DFT results

r²SCAN on HSE06 geometries predicts that a carbon–titanium defect pair (C_Si–Ti_Si) in 4H-CSi (P63mc) (4H polytype, charge -1, spin 1/2, on the quasi-cubic site of Si and the quasi-cubic site of Si, about C1 symmetry, nucleus: C with 3 Si at 1.84 to 1.85 Å and 1 Ti at 2.10 Å, 2.1 Å from the atom with the most spin) (remark: in a test radical the isotropic part was over 25% off the all-electron value) has a ¹³C Fermi contact term a of -8.10 MHz and an axial component b of the carbon-13 hyperfine tensor (A∥ = a + 2b) of 0.65 MHz.